We ran r2SCAN+rVV10 on the HfN(100)/In₂O₃(100) interface and found that its interface dipole (ID) is -3.14 eV. We ran r2SCAN+rVV10 on Fd-3m La2Zr2O7(110) on Cmcm La3TaO7(001) and found that its interface dipole (ID) is 0.19 eV. We ran r2SCAN+rVV10 on the ZnSiO₃(100)/hexagonal GaN(101̄0) interface and found that its interface dipole (ID) is -0.55 eV. When the Gd₂Ti₂O₇(100)/c-BN(100) interface is calculated with r2SCAN+rVV10, the interface dipole (ID) is -1.85 eV.